Computed values

Crystal & System & Theory & Remark & ΔE for removal of neutral SiF to infinity (all atoms frozen) [eV] \\
\hline
Si(111) with one Si-H bond per outermost atom, of which 7.8 per nm² are converted to Si-F & recoil ejection of SiF from the surface, SiF recoiling as a unit along the outward normal, bound to the surface by 3 Si–Si bonds, its Si initially 1.61 Å below the uppermost atom, 1.15 nm² supercell at 0 K & RPBE on r2SCAN geometries & the same calculation in r2SCAN missed its lab check on differences between elements' cohesive energies & 5.19 \\